{"formula": "Zr2Ag3(110) surface", "sg": "I4/mmm, No. 139", "case": "4.7 Å thick film", "xc": "r2SCAN", "mean distance to the closest neighbouring atom [Å]": 2.840, "z_max − z_min of the slab's atomic positions [Å]": 2.453, "shortest interatomic distance d_min [Å]": 2.822}
{"formula": "Zn5S2SeTe2", "sg": "R3m", "case": "(11-20) surface, 8.1 Å film", "xc": "HSE06", "mean distance to the closest neighbouring atom [Å]": 2.408, "z_max − z_min of the slab's atomic positions [Å]": 7.143, "shortest interatomic distance d_min [Å]": 2.263}
{"formula": "Nb5IrRh4(110) surface", "sg": "P4/mmm, No. 123", "case": "8.0 Å thick film", "xc": "r2SCAN", "mean distance to the closest neighbouring atom [Å]": 2.671, "z_max − z_min of the slab's atomic positions [Å]": 6.011, "shortest interatomic distance d_min [Å]": 2.610}
{"formula": "Pt2AgB(110) surface", "sg": "P21/m, No. 11", "case": "12.5 Å thick film", "xc": "r2SCAN", "mean distance to the closest neighbouring atom [Å]": 2.295, "z_max − z_min of the slab's atomic positions [Å]": 11.32, "shortest interatomic distance d_min [Å]": 2.036}
{"formula": "Ba2CaS3", "sg": "Immm", "case": "(100) surface, 6.4 Å film", "xc": "HSE06", "mean distance to the closest neighbouring atom [Å]": 2.949, "z_max − z_min of the slab's atomic positions [Å]": 4.374, "shortest interatomic distance d_min [Å]": 2.755}
{"formula": "BaZnP", "sg": "C2/m", "case": "(010) surface, 12.5 Å film", "xc": "r2SCAN", "mean distance to the closest neighbouring atom [Å]": 2.597, "z_max − z_min of the slab's atomic positions [Å]": 10.86, "shortest interatomic distance d_min [Å]": 2.233}
{"formula": "LuAgTe2", "sg": "P-421m", "case": "(001) surface, 9.2 Å film", "xc": "HSE06", "mean distance to the closest neighbouring atom [Å]": 2.890, "z_max − z_min of the slab's atomic positions [Å]": 7.463, "shortest interatomic distance d_min [Å]": 2.864}
{"formula": "HgZn2S3(100) surface", "sg": "Imm2, No. 44", "case": "3.9 Å thick film", "xc": "HSE06", "mean distance to the closest neighbouring atom [Å]": 2.297, "z_max − z_min of the slab's atomic positions [Å]": 2.265, "shortest interatomic distance d_min [Å]": 2.258}
{"formula": "PdBiSe(001) surface", "sg": "P213, No. 198", "case": "6.4 Å thick film", "xc": "r2SCAN", "mean distance to the closest neighbouring atom [Å]": 2.580, "z_max − z_min of the slab's atomic positions [Å]": 5.442, "shortest interatomic distance d_min [Å]": 2.450}
{"formula": "SrAg2GeS4(001) surface", "sg": "I222, No. 23", "case": "3.8 Å thick film", "xc": "HSE06", "mean distance to the closest neighbouring atom [Å]": 2.427, "z_max − z_min of the slab's atomic positions [Å]": 2.860, "shortest interatomic distance d_min [Å]": 2.276}
{"formula": "CuSn2(100) surface", "sg": "Pnma, No. 62", "case": "5.3 Å thick film", "xc": "r2SCAN", "mean distance to the closest neighbouring atom [Å]": 2.655, "z_max − z_min of the slab's atomic positions [Å]": 3.118, "shortest interatomic distance d_min [Å]": 2.567}
{"formula": "ordered Hf2In0.5Ga0.5N(11-20) surface", "sg": "P-6m2, No. 187", "case": "8.0 Å thick film", "xc": "r2SCAN", "mean distance to the closest neighbouring atom [Å]": 2.331, "z_max − z_min of the slab's atomic positions [Å]": 6.447, "shortest interatomic distance d_min [Å]": 2.075}
{"formula": "Ti2Mo6Al(110) surface", "sg": "C2/m, No. 12", "case": "8.3 Å thick film", "xc": "r2SCAN", "mean distance to the closest neighbouring atom [Å]": 2.540, "z_max − z_min of the slab's atomic positions [Å]": 7.487, "shortest interatomic distance d_min [Å]": 2.424}
{"formula": "Y2ZrSb3(001) surface", "sg": "I4/mmm, No. 139", "case": "9.0 Å thick film", "xc": "r2SCAN", "mean distance to the closest neighbouring atom [Å]": 2.982, "z_max − z_min of the slab's atomic positions [Å]": 6.144, "shortest interatomic distance d_min [Å]": 2.923}
{"formula": "AuCuF6(010) surface", "sg": "P21/c, No. 14", "case": "13.8 Å thick film", "xc": "PBEsol", "mean distance to the closest neighbouring atom [Å]": 1.903, "z_max − z_min of the slab's atomic positions [Å]": 13.54, "shortest interatomic distance d_min [Å]": 1.729}
{"formula": "ordered Rb0.5Li0.5Br(100) surface", "sg": "Immm, No. 71", "case": "4.3 Å thick film", "xc": "HSE06", "mean distance to the closest neighbouring atom [Å]": 2.611, "z_max − z_min of the slab's atomic positions [Å]": 4.313, "shortest interatomic distance d_min [Å]": 2.354}